First-principles data

Zn<sub>4</sub>S<sub>2</sub>SeTe in Pmm2, neutral S<sub>Te</sub> defect, 32 atoms per supercell, pure elements as reference; DFT (PBEsol); formation energy -0.95 eV
MgK<sub>2</sub>C<sub>2</sub>O<sub>6</sub> in R-3m, neutral Vac<sub>Mg</sub> defect, 44 atoms per supercell, pure elements as reference; DFT (r2SCAN); formation energy 8.77 eV
PtRh<sub>6</sub>Mn in Pmmm, neutral H<sub>i</sub> defect, 32 atoms per supercell, pure elements as reference; r2SCAN+rVV10 (remark: doubtful: it includes the strain energy of another functional's geometry); formation energy 0.03 eV
ScSr<sub>2</sub>SbO<sub>6</sub> in I4/m, neutral Vac<sub>Sr</sub> defect, 30 atoms per supercell, pure elements as reference; MACE-MPA-0 (machine-learned potential); formation energy 8.25 eV
AuAgIn4 in P4/mmm, neutral Au vacancy, 24-atom cell, from the pure elements; PET-MAD-S 1.6 (machine-learned potential); formation energy 1.12 eV
body-centered tetragonal niobium dioxide in I4<sub>1</sub>/a, neutral Vac<sub>O</sub> defect (site 4 of 4), 48-site supercell, μ_Nb at the Nb-rich limit; rVV10 (remark: doubtful: it includes the strain energy of another functional's geometry); formation energy 1.81 eV
Nb<sub>5</sub>Ge in Cmmm, neutral Vac<sub>Ge</sub> defect, 24-site supercell, μ_Ge at the Ge-rich limit; DFT (PBEsol); formation energy 3.44 eV
Cu<sub>7</sub>Rh in Fm-3m, neutral Rh<sub>Cu</sub> defect (next to 12 Cu), 32-site supercell, μ_Rh at the Rh-rich limit; DFT (r2SCAN); formation energy 0.49 eV
Zr<sub>2</sub>Hf<sub>3</sub>C<sub>2</sub>N<sub>3</sub> in Cm, neutral Vac<sub>Zr</sub> defect (next to 6 N), 30 atoms per supercell, pure elements as reference; DFT (r2SCAN); formation energy 3.17 eV
In<sub>3</sub>AgRh<sub>2</sub>Y<sub>3</sub> in P31m, neutral Y<sub>Rh</sub> defect, 27 atoms per supercell, pure elements as reference; DFT (PBEsol); formation energy 2.32 eV
Mg<sub>4</sub>RbSb<sub>3</sub> in P4/mmm, neutral Cu<sub>i</sub> defect, 32 atoms per supercell, pure elements as reference; DFT (PBEsol); formation energy 1.20 eV
MoNb<sub>2</sub>ZrS<sub>8</sub> in P3m1, neutral Mo<sub>S</sub> defect (site 4 of 8), 36 atoms per supercell, pure elements as reference; DFT-LDA (remark: doubtful: it includes the strain energy of another functional's geometry); formation energy 3.91 eV